HfSiC2 [P63mc] by DFT-LDA (remark: doubtful: it includes the strain energy of another functional's geometry) => formation enthalpy -0.10 eV atom⁻¹